{"compound": "barium metaplumbate", "space_group": "Imma", "system": "-0.5% [100] uniaxial strain", "method": "GLLB-SC", "remark": "doubtful: the differences between the cells may be largely numerical noise or rounding", "mh* (harmonic average over directions) [m_0]": 0.665}
{"compound": "Ba1 Hf2 O6 Sn1", "space_group": "P4/mmm", "system": "external pressure of 5 GPa", "method": "LDA", "remark": "doubtful", "mh* (harmonic average over directions) [m_0]": 0.783}